Computed values

Formula	Case	Functional	Remark	Shortest cell edge in the pseudocubic setting [Å]	Intermediate axis length of the pseudocubic unit cell [Å]	Largest pseudocubic lattice parameter [Å]
non-polar orthorhombic (Pbcn) HfO2 with Sc on 12.5% of the cation sites and W on 6.25% of the cation sites	stress-free, one quasi-random Hf26Sc4W2O64 cell	DFT-LDA	not checked against measurements	4.855	5.140	5.645
antipolar Pbca polymorph of Hf0.5Zr0.5O2 containing 3.12% scandium in its cation sublattice and 1.56% fluorine in its anion sublattice	unstressed, disorder represented by a single Zr16Hf15ScO63F quasirandom cell	DFT-LDA	not checked against measurements	4.968	5.019	5.192
HfO2 + 6.25 at.% Lu (cation basis), orthorhombic Pbca, antipolar, with 1.56% of O sites empty to balance the dopant charge	in-plane cell vectors of the polar phase's (001) plane scaled by 0% biaxial strain, own orientation of lowest energy, one special quasi-random Hf30Lu2O63 cell	r2SCAN meta-GGA	not checked against measurements	5.041	5.073	5.255
P21/c Hf0.25Zr0.75O2 with 6.25% of the cations replaced by Gd, charge-balanced by O vacancies at 1.56% site concentration	unstressed, disorder represented by a single Zr23Hf7Gd2O63 quasirandom cell	DFT-LDA	not checked against measurements	5.118	5.178	5.269
tetragonal P42/nmc Hf0.5Zr0.5O2 with Ga and P substituting 9.38% and 9.38% of the cations, respectively	unstressed, disorder represented by a single Hf13Zr13Ga3P3O64 quasirandom cell	DFT-LDA	not checked against measurements; the tetragonal cell is distorted, and is tetragonal only on average	4.999	5.004	5.120
HfO2 with the monoclinic P21/c structure and dual cation substitution by Y (6.25%) and Mo (3.12%)	unstressed, disorder represented by a single Hf29Y2MoO64 quasirandom cell	DFT (PBEsol)	not checked against measurements	5.109	5.189	5.282
antipolar orthorhombic (Pbca) HfO2 with N on 3.12% of the anion sites and compensating vacancies on 1.56% of the O sites	clamped to the polar phase's (111) plane at -2% biaxial strain, in its own lowest orientation, Hf32O61N2 cell	DFT (PBEsol)	not checked against measurements	4.959	5.037	5.178
P21/c ZrO2 with 12.5% of the cations replaced by Ho, charge-balanced by O vacancies at 3.12% site concentration	unstressed, disorder represented by a single Zr28Ho4O62 quasirandom cell	DFT (PBEsol)	not checked against measurements	5.174	5.224	5.324
C-substituted m-phase Hf0.5Zr0.5O2 (P21/c) with an anion-site C fraction of 3.12% and a compensating O-vacancy fraction of 3.12%	unstressed, disorder represented by a single Hf16Zr16C2O60 quasirandom cell	DFT-LDA	not checked against measurements	5.082	5.164	5.245
polar o-HfO2 with 12.5% of the cations replaced by Ce	in-plane cell vectors of the polar phase's (001) plane scaled by +2% biaxial strain, own orientation of lowest energy, one special quasi-random Hf28Ce4O64 cell	r2SCAN meta-GGA	not checked against measurements	5.030	5.187	5.395
polar orthorhombic (Pca21) Hf0.5Zr0.5O2 with uncompensated vacancies on 1.56% of the O sites	clamped to the polar phase's (001) plane at 0% biaxial strain, in its own lowest orientation, one quasi-random Hf16Zr16O63 cell	r2SCAN meta-GGA	not checked against measurements	5.052	5.070	5.264
polar orthorhombic (Pca21) ZrO2 with Al on 12.5% of the cation sites and compensating vacancies on 3.12% of the O sites	in-plane cell vectors of the polar phase's (001) plane scaled by +2% biaxial strain, own orientation of lowest energy, one special quasi-random Zr28Al4O62 cell	DFT-LDA	not checked against measurements; the best-oriented polar phase is strongly distorted	4.925	5.084	5.273